Computed values

According to GGA-PBEsol, Ge11C (C2, monoclinic) has a GH of 43.09 GPa, an isotropic Young's modulus in the Voigt–Reuss–Hill (VRH) scheme of 105.6 GPa, a ν_VRH of 0.225, an empirically predicted hardness HV of 6.507 GPa, an aggregate compressional wave velocity VP of 4.505 km/s and a polycrystalline transverse sound velocity of 2.683 km/s.
At the PET-OMat-S (machine-learned potential) level, Cd3Zn3Te2S2Se2 (Cm, monoclinic) shows a GH of 19.37 GPa, an isotropic Young's modulus in the Voigt–Reuss–Hill (VRH) scheme of 51.04 GPa, a highest Γ-point phonon frequency of the simulation cell of 282.3 cm⁻¹, a mixing energy relative to Cd3Zn3S4Se2 and Cd3Zn3Te4Se2 in the Cm structure of 19.56 meV/atom, a ν_VRH of 0.318 and an aggregate compressional wave velocity VP of 3.764 km/s.
At the EAM (force field) level, Ta3Pd (Cmmm, orthorhombic) (remark: doubtful: it relaxed to a cell whose proportions differ from the given one's by over 8%) shows a GH of 53.15 GPa, an isotropic Young's modulus in the Voigt–Reuss–Hill (VRH) scheme of 144.9 GPa, a ν_VRH of 0.363, an aggregate compressional wave velocity VP of 4.018 km/s, a polycrystalline transverse sound velocity of 1.865 km/s and an elastic Debye temperature θD of 240.2 K.
At the r²SCAN level, Cu2Fe2Co2SnGe3 (Pmm2, orthorhombic) (remark: doubtful) shows a GH of 69.64 GPa, an isotropic Young's modulus in the Voigt–Reuss–Hill (VRH) scheme of 179.7 GPa, a highest Γ-point phonon frequency of the simulation cell of 307.8 cm⁻¹, a mixing energy relative to CuFeCoGe2 and CuFeCoSn2 in the Pmma structure of -17.94 meV/atom, a ν_VRH of 0.290 and an aggregate compressional wave velocity VP of 5.278 km/s.
At the PET-OMat-S (machine-learned potential) level, Sr2Au2Bi (Cmmm, orthorhombic) shows a GH of 18.67 GPa, an isotropic Young's modulus in the Voigt–Reuss–Hill (VRH) scheme of 48.39 GPa, a ν_VRH of 0.296, an aggregate compressional wave velocity VP of 2.701 km/s, a polycrystalline transverse sound velocity of 1.454 km/s and an elastic Debye temperature θD of 156.8 K.
According to MACE-MPA-0 (machine-learned potential), Ca2Y3LuO8 (Cm, monoclinic) has a GH of 44.70 GPa, an isotropic Young's modulus in the Voigt–Reuss–Hill (VRH) scheme of 119.3 GPa, a highest Γ-point phonon frequency of the simulation cell of 586.6 cm⁻¹, a mixing energy relative to CaLu2O4 and CaY2O4 in the Cmcm structure of 1.803 meV/atom, a ν_VRH of 0.335 and an aggregate compressional wave velocity VP of 5.758 km/s.
According to PET-OMat-S (machine-learned potential), Zr2RuPd (P4/mmm, tetragonal) has a GH of 34.82 GPa, an isotropic Young's modulus in the Voigt–Reuss–Hill (VRH) scheme of 96.98 GPa, a C11 of 210.1 GPa, a C12 of 117.5 GPa, a C13 of 132.0 GPa and a C33 of 172.0 GPa.
At the PET-OMat-S (machine-learned potential) level, Mn2Co3Si (Cmmm, orthorhombic) shows a GH of 97.28 GPa, an isotropic Young's modulus in the Voigt–Reuss–Hill (VRH) scheme of 250.6 GPa, a ν_VRH of 0.288, an aggregate compressional wave velocity VP of 6.526 km/s, a polycrystalline transverse sound velocity of 3.562 km/s and an elastic Debye temperature θD of 526.1 K.
According to GGA-PBEsol, Y2Ir4RhB4 (Fmmm, orthorhombic) has a GH of 117.2 GPa, an isotropic Young's modulus in the Voigt–Reuss–Hill (VRH) scheme of 299.2 GPa and a ν_VRH of 0.277.
At the MACE-MPA-0 (machine-learned potential) level, W2Au10Zn3Pd (Amm2, orthorhombic) shows a GH of 23.94 GPa, an isotropic Young's modulus in the Voigt–Reuss–Hill (VRH) scheme of 67.78 GPa, a highest Γ-point phonon frequency of the simulation cell of 162.2 cm⁻¹, a mixing energy relative to WAu5Pd2 and WAu5Zn2 in the Fmmm structure of -15.48 meV/atom, a ν_VRH of 0.416 and an aggregate compressional wave velocity VP of 3.205 km/s.
At the GGA-PBEsol level, AgIBr2 (C2/m, monoclinic) shows a GH of 6.23 GPa, an isotropic Young's modulus in the Voigt–Reuss–Hill (VRH) scheme of 17.16 GPa, a ν_VRH of 0.378, an aggregate compressional wave velocity VP of 2.404 km/s, a polycrystalline transverse sound velocity of 1.066 km/s and an elastic Debye temperature θD of 115.4 K.
According to MACE-MPA-0 (machine-learned potential), HfNbCrN3 (C2/m, monoclinic) (remark: not the ground state) has a GH of 77.39 GPa, an isotropic Young's modulus in the Voigt–Reuss–Hill (VRH) scheme of 205.8 GPa, a ν_VRH of 0.330, an aggregate compressional wave velocity VP of 5.666 km/s, a polycrystalline transverse sound velocity of 2.856 km/s and an elastic Debye temperature θD of 433.2 K.
At the PET-OMat-S (machine-learned potential) level, WCr5 (P-1, triclinic) shows a GH of 114.6 GPa, an isotropic Young's modulus in the Voigt–Reuss–Hill (VRH) scheme of 294.0 GPa, a ν_VRH of 0.283, an aggregate compressional wave velocity VP of 6.186 km/s, a polycrystalline transverse sound velocity of 3.404 km/s and an elastic Debye temperature θD of 487.7 K.
According to PET-OMat-S (machine-learned potential), YRh2B2C (Fmmm, orthorhombic) has a GH of 38.79 GPa, an isotropic Young's modulus in the Voigt–Reuss–Hill (VRH) scheme of 109.0 GPa, a ν_VRH of 0.406, an aggregate compressional wave velocity VP of 5.766 km/s, a polycrystalline transverse sound velocity of 2.299 km/s and an elastic Debye temperature θD of 335.1 K.
According to PET-OMat-S (machine-learned potential), Hf2ZrNi (P4/mmm) has a GH of 41.85 GPa, an isotropic Young's modulus in the Voigt–Reuss–Hill (VRH) scheme of 111.9 GPa, a C11 of 180.3 GPa, a C12 of 74.34 GPa, a C13 of 96.36 GPa and a C33 of 139.8 GPa.
At the GFN1-xTB (tight binding) level, Al2B5N7 (C2, monoclinic) shows a GH of 175.4 GPa, an isotropic Young's modulus in the Voigt–Reuss–Hill (VRH) scheme of 430.5 GPa, a ν_VRH of 0.227 and an empirically predicted hardness HV of 26.49 GPa.
At the Stillinger-Weber (force field) level, Cd3Hg2STe4 (P1) shows a GH of 19.38 GPa, an isotropic Young's modulus in the Voigt–Reuss–Hill (VRH) scheme of 50.90 GPa, a ν_VRH of 0.313, an aggregate compressional wave velocity VP of 3.268 km/s, a polycrystalline transverse sound velocity of 1.704 km/s and an elastic Debye temperature θD of 179.0 K.
According to SevenNet-l3i5+D3(BJ) (machine-learned potential), tetragonal antiperovskite Li2HOCl has a GH of 23.81 GPa, an isotropic Young's modulus in the Voigt–Reuss–Hill (VRH) scheme of 59.92 GPa, a C11 of 79.60 GPa, a C12 of 60.31 GPa, a C13 of 24.56 GPa and a C33 of 40.18 GPa.
According to PET-OMat-S (machine-learned potential), Ti3MoWRh (I4/mmm, tetragonal) has a GH of 43.95 GPa, an isotropic Young's modulus in the Voigt–Reuss–Hill (VRH) scheme of 121.9 GPa, a highest Γ-point phonon frequency of the simulation cell of 283.0 cm⁻¹, a mixing energy relative to Ti3Mo2Rh and Ti3W2Rh in the P4/mmm structure of 1.397 meV/atom, a ν_VRH of 0.386 and an aggregate compressional wave velocity VP of 5.038 km/s.
According to PET-OMAD-S (machine-learned potential), Sn2Zr3Se8 (C2/m, monoclinic) has a GH of 16.46 GPa, an isotropic Young's modulus in the Voigt–Reuss–Hill (VRH) scheme of 43.78 GPa, a ν_VRH of 0.330, an aggregate compressional wave velocity VP of 3.458 km/s, a polycrystalline transverse sound velocity of 1.743 km/s and an elastic Debye temperature θD of 194.1 K.
According to HSE, CdHgZn2S3Se (Cm) has a GH of 23.52 GPa, an isotropic Young's modulus in the Voigt–Reuss–Hill (VRH) scheme of 62.76 GPa, a mixing energy relative to Hg2Zn2S3Se and Cd2Zn2S3Se in the Cm structure of -2.364 meV/atom, a ν_VRH of 0.334, an aggregate compressional wave velocity VP of 4.160 km/s and a polycrystalline transverse sound velocity of 2.076 km/s.
According to MACE-MPA-0+D3(BJ) (machine-learned potential), Re2S3Se (P-1) has a GH of 31.24 GPa, an isotropic Young's modulus in the Voigt–Reuss–Hill (VRH) scheme of 81.00 GPa and a ν_VRH of 0.297.
At the rVV10 level, SnPtS2Se2 (Cm) shows a GH of 21.36 GPa, an isotropic Young's modulus in the Voigt–Reuss–Hill (VRH) scheme of 54.48 GPa and a ν_VRH of 0.275.
At the PET-OMat-S (machine-learned potential) level, LuMnRuSi2 (I-4m2, tetragonal) shows a GH of 72.93 GPa, an isotropic Young's modulus in the Voigt–Reuss–Hill (VRH) scheme of 187.4 GPa, a ν_VRH of 0.284, an aggregate compressional wave velocity VP of 5.469 km/s, a polycrystalline transverse sound velocity of 3.002 km/s and an elastic Debye temperature θD of 396.3 K.